Calculated properties

| Formula | Space group | System | Functional | Remark | Result |
|---|---|---|---|---|---|
| NbSeTe | P-3m1 | - | PBE+D3(BJ) | - | volume 23.2 Å³/atom |
| wolframite InTaO4 | P2/c, monoclinic | (010) slab, film 11.6 angstroms in thickness | HSE06@PBE | - | ionization potential 8.26 eV |
| ordered Ge2.5Si0.5N4 | I-4, tetragonal | neutral N vacancy (next to 2 Ge and 1 Si), 28-atom host supercell | DFT-PBEsol | doubtful: the moment doesn't fit the electron count, so bands are partly filled on this k-mesh | net spin moment of the cell 0.567 μB; largest spin moment on one atom 0.079 μB |
| cubic perovskite SrSiO3 | - | - | DFT-r2SCAN | - | lattice constant a 3.662 Å |